First-principles data

Formula; Case; Functional; Remark; Segregation energy relative to a substitutional site in bulk Ag (negative = favorable segregation) [eV]
S in fcc Ag at the Σ = 11 symmetric tilt boundary, GB plane (113), rotation axis [1-10]; solute swapped for an Ag atom 1.4 Å from the plane of the boundary, one per 0.70 nm² of boundary area; r2SCAN; this method missed its lab check; -0.09